Calculated properties

calcium silver cobalt fluoride (CaAgCoF6) (space group Cc, #9) was studied in r2SCAN+U, where its nearest neighbours (Co–F) equals 1.92 Å, its nearest neighbours (Ca–F) equals 2.25 Å and its nearest neighbours (Ag–F) equals 2.41 Å.
Within r²SCAN, intermetallic TiFeRh2 (space group P4/mmm, #123) is found to have a volume of 13.8 Å³/atom.